Q: What does DFT-PBEsol give for the band of the wag of CH2 bonded to C and Mo (mixed with the rock of CH3 bonded to C; one mode per cell) at the reacting site after the step O-MoCl4* + BEt3 → O-MoEtCl3* + BEt2Cl (earlier: MoCl5 binds at O-H and loses Cl as HCl) on OH-terminated α-cristobalite SiO2(101) with 4.9 single Si-OH groups per nm² (lateral cell size 1.6 nm²) (remark: not checked against measurements; the product may have lower forms)?
A: The IIR per cell (E ⊥ surface) is 3.0 km/mol.

Task: estimate the DFT-PBEsol result for the band of the Si-N stretch of NH2 bonded to Si (2 modes per cell) at the reacting site after the step N-H* + SiMe3(NMe2) → N-SiMe3* + HNMe2 on dimerized Si(100)-(2×1) slab with one Si–NH2 and one Si–H bond per dimer (all Si–NH2 on the same side of the row) (lateral cell size 1.2 nm²) (remark: not checked against measurements; the product may have lower forms).
Answer: IIR per cell (E ⊥ surface) 17 km/mol

Q: What does rev-vdW-DF2 give for the band of the rock of NH2 bonded to Si (one mode per cell) at the reacting site after the step N-H* + SiMe3(NMe2) → N-SiMe3* + HNMe2 on β-Si3N4(10-10) surface terminated with 4.5 NH2 and 4.5 NH per nm² (lateral cell size 1.3 nm²) (remark: not checked against measurements; the product may have lower forms)?
A: The IIR per cell (E ⊥ surface) is 9.8 km/mol.